With DFT-LDA, we obtain for Pb substituting for Ge in Co7Zr4Ge6 in Im-3m (1/12 substitution) (remark: doubtful: it includes the strain energy of another functional's geometry) a ΔE_sub of 2.10 eV.

With DFT (r2SCAN), we obtain for a neutral Mo-on-Pt antisite defect (site 3 of 5) in Pt14FeMo in P4/mmm (32-atom simulation cell) a density of electronic states g(E) within roughly 0.4 eV on either side of the Fermi level of 0.898 states/eV per atom, a spin polarization near the Fermi level of -0.80 % and a maximum atom-resolved spin moment of 3.604 μB.

With hybrid DFT (HSE06), we obtain for a (10-10)-oriented film of Zn2Ni6Ge (film thickness ~12 Å, plane indexed on the ordered lattice) an electron work function of 4.59 eV.

With HSE06+D3(BJ), we obtain for As substituting for O in AgNCO in P21/m (1/8 substitution) (remark: doubtful: it includes the strain energy of another functional's geometry) a ΔE_sub of 2.01 eV.

With DFT (PBEsol), we obtain for a neutral Os vacancy (site 2 of 2) in Os2Gd in P63/mmc (36-atom host supercell, Gd-rich regime) a formation enthalpy of 1.66 eV.

With DFT (PBEsol), we obtain for the (110) surface plane of ZnIr2Sc3 in P4/mmm (slab thickness = 4.5 Å) (remark: doubtful) a density of electronic states g(E) within roughly 0.2 eV on either side of the Fermi level of 0.562 states/eV per atom.

Calculations on the (100) surface of Ti5IrGa2 in I4/mmm (11.3 Å film) with DFT (r2SCAN) yield an electron work function of 4.57 eV.

With DFT (r2SCAN), we obtain for Zn substituting for Sn (site 1 of 3) in Sn4Ga3MgSr2 in C222 (1/12 substitution) a unit-cell parameter a of 6.919 Å, a unit cell dimension b of 6.893 Å, a unit cell dimension c of 11.02 Å, an avg. dopant–NN distance (4 neighbors) of 2.581 Å and an atomic volume change ΔΩ/Ω0 of -2.089 %.

With HISS+SOC, we obtain for a neutral Zn vacancy (site 1 of 3) in Cd3Zn3S4Te2 in Cm (36-atom cell) (remark: doubtful) a theoretical widest gap in the density of states around EF of 1.122 eV and a theoretical highest occupied to lowest unoccupied eigenvalue gap of 1.122 eV.

Calculations on Mo substituting for Ag in AgGaTe2 in I-42d (1 in 8) with hybrid DFT (HSE06) (remark: doubtful: it includes the strain energy of another functional's geometry) yield a ΔE_sub of 3.49 eV.

Calculations on a neutral Nb-on-Ta antisite defect (3-fold site) in ordered Ta0.5Nb0.5C in P31m (vs. pure elements, 36 atoms/cell) with hybrid DFT (HSE06) (remark: doubtful: it includes the strain energy of another functional's geometry) yield a formation enthalpy of -0.09 eV.

With DFT (PBEsol), we obtain for a neutral Au-on-Ge antisite defect in GaAu2CaGe in P4/nmm (vs. pure elements, 30 atoms/cell) a formation enthalpy of 0.64 eV.

With TM, we obtain for Mg substituting for Hf in rocksalt hafnium(IV) carbide (1/16 substitution) a density of electronic states g(E) within roughly 0.4 eV on either side of the Fermi level of 0.241 states/eV per atom.

Calculations on the (110) surface plane of AlAuS2 in P2/c (slab thickness = 9.4 Å) with DFT (PBEsol) yield an ionisation energy of 5.78 eV.

Calculations on a two-dimensional crystal of SrO4Cl2 in Ccce (1 monolayer) with HSEsol yield a theoretical smallest valence-to-conduction band gap at the same k-point of 4.807 eV.

With DFT (r2SCAN), we obtain for F substituting for O (site 1 of 3) in PbHfCa2O6 in P21/c (1/24 substitution) a theoretical widest gap in the density of states around EF of 1.930 eV and a theoretical highest occupied to lowest unoccupied eigenvalue gap of 0.000 eV.

With hybrid DFT (HSE06), we obtain for a neutral native In interstitial in In7Ni3 in Im-3m (40-atom host supercell, Ni-rich regime) (remark: doubtful: it includes the strain energy of another functional's geometry) a formation enthalpy of 2.27 eV.

With r2SCAN+SOC, we obtain for a neutral Pd vacancy (5-fold site) in Bi4Pd3CaBa2 in P-4m2 (30-atom simulation cell) a density of electronic states g(E) within roughly 0.4 eV on either side of the Fermi level of 0.469 states/eV per atom.

With SevenNet-0 (machine-learned potential), we obtain for the (110) surface of Cs2NaFeCl6 double perovskite in Fm-3m (7.3 Å film) a γ_surf of 0.18 J/m2.

Calculations on Hg4Ag4Pd in I4/mmm with DFT (r2SCAN) yield a density of electronic states g(E) within roughly 0.4 eV on either side of the Fermi level of 0.285 states/eV per atom and a mixing energy relative to Hg4Ag5 and Hg4Pd5 in the I4/mmm structure of -13.31 meV per atom.

With OFR2, we obtain for the (001) surface of NbAu4 in I4/mmm (10.2 Å film) a density of electronic states g(E) within roughly 0.2 eV on either side of the Fermi level of 0.461 states/eV per atom.

With DFT (r2SCAN), we obtain for the (110) surface plane of NiPd5 in P4/mmm (slab thickness = 7.7 Å) an electron work function of 4.97 eV.

Calculations on the (100) surface of SrAu2SiSe4 in I222 (13.1 Å film) with SCAN+rVV10 yield an ionisation energy of 5.66 eV.

Calculations on the (110) surface plane of MoNb2Ti in Fm-3m (slab thickness = 6.8 Å) with DFT (r2SCAN) yield a γ_surf of 2.29 J/m2.